First-principles data

GGA-PBEsol gives Au₄In₂Sb (space group R-3m) a K0 of 79 GPa.

SOGGA gives the (110) facet of Pd₅CuIn₄ (space group P4/mmm) (slab thickness = 9.1 Å) (remark: doubtful: it includes the strain energy of another functional's geometry) a specific surface energy of 1.18 J/m2.

PBEsol+DMFT gives the (100) surface of YRuZn2 (space group I4/mmm) (4.0 Å film) a largest paramagnetic-state d-shell local moment at long times of 0.109 μ_B, a largest instantaneous d-shell magnetic moment of 1.400 μ_B and a quasiparticle mass enhancement of 1.087.

GGA-PBEsol gives CoMnS₃ (space group P2₁/m) a magnetic moment per atom of 0.46 μB per atom.

SevenNet-l3i5 (machine-learned potential) gives the V_P⁰ defect (site 1 of 6) in ordered InP₀.₇₅As₀.₂₅ (space group Pm) (32-site supercell, all Δμ = 0 relative to the elemental phases) a formation energy of 2.03 eV.

PBEsol+U gives the v_O⁰ defect (site 2 of 3) in BaV₂O₆ (space group C2/m) (27-atom supercell) a calculated widest band gap in the vicinity of the Fermi level of 1.588 eV and a calculated energy separation between the highest filled and lowest empty states of 0.449 eV.

GGA-PBEsol gives the Gd_In defect in zinc-blende InSb (space group F-43m) (with 12.5% gadolinium) a cell length a of 6.587 Å, an average of the 4 shortest interatomic distances from the doping site of 2.951 Å and a relative change in volume per atom of 3.118 %.

r²SCAN+SOC gives a neutral Sc-on-Hf antisite in Sc3HfCu2 (space group P4/mmm) (24-atom cell, from the pure elements) (remark: doubtful: it includes the strain energy of another functional's geometry) a formation energy of 0.07 eV.

PET-OMAD-S (machine-learned potential) predicts that the Mo_W⁰ defect (site 3 of 3) in W₄Mo₂C₃ (space group Cm) (27-site supercell, all Δμ = 0 relative to the elemental phases) has a formation energy of -0.19 eV.

r²SCAN predicts that CuZnAs (space group F-43m) has a mean atomic volume of 15.9 Å3/atom.

HISS gives NdScO3 (space group Pnma) a magnetic moment per atom of 0.60 μB per atom.

WC predicts that the V_In⁰ defect (next to 4 In and 8 Sc) in Sc₂In₃ (space group P4/m) (30-atom simulation cell, Sc-rich chemical potentials) (remark: doubtful: it includes the strain energy of another functional's geometry) has a formation energy of 1.51 eV.